TASK gives an O vacancy near the Si(001)/SiO2 boundary (model no. 2) (interface 1, depth 5.2 Å into a-SiO2, 2 silicon neighbors) (remark: one site in one model; shallow levels aren't counted) a stable charge across the gap of Si of 0.00 e.

TASK gives oxygen vacancy (V_O) in the vicinity of the Si2N2O/Si(001) interface (site with 2 bonded Si neighbours, 0.1 Å into Si from interface 2) (remark: one site in one model; shallow levels aren't counted) a stable charge across the gap of Si of 0.00 e.

HSE predicts that threefold-coordinated Si atom bonded to two N and one O, close to the Si4O5N2/Si(001) interface (a-Si4O5N2 side of interface 1, d = 1.9 Å) (remark: one site in one model; shallow levels aren't counted) has a stable charge across the gap of Si of 1 e.

HSE predicts that N_Si at a Si dangling-bond site backed by three Si atoms near the Si(001)/Al2O3 interface (0.6 Å above the lower Si(001)/Al2O3 interface, in the Si, interface 2) (remark: one site in one model; shallow levels aren't counted) has a stable charge across the gap of Si of 0.00 e.

r²SCAN predicts that a Si dangling bond (backed by two Si and one O) with added O near the interface of HfO2 on Si(001) (0.5 Å inside the Si from interface 1, where its top (001) surface meets HfO2) (remark: one site in one model; shallow levels aren't counted; a lower structure may be missing; the passivant also bonds to other atoms) has a stable charge across the gap of Si of -1 e.

HSE predicts that an N vacancy with added H near the interface of Si3N4 on Si(001) (0.1 Å into the Si from interface 1) (remark: one site in one model; shallow levels aren't counted; includes a wider rearrangement of the stack) has a stable charge across the gap of Si of 0.00 e.

TASK gives an O vacancy near the interface of HfO2/SiO2 on Si(001) (interface no. 4, lower (001) face of Si/amorphous SiO2, 2.2 Å from the interface into the SiO2, site coordinated by 2 Si) (remark: one site in one model; shallow levels aren't counted) a stable charge across the gap of Si of 0.00 e.

HISS gives an O vacancy near the interface of Hf0.5Zr0.5O2/SiO2 on Si(001) (1.8 Å into the amorphous Hf0.5Zr0.5O2 from interface 3, the second interface of SiO2 with Hf0.5Zr0.5O2, at a site bonded to 1 Hf + 1 Si) (remark: one site in one model; shallow levels aren't counted) a stable charge across the gap of Si of 0.00 e.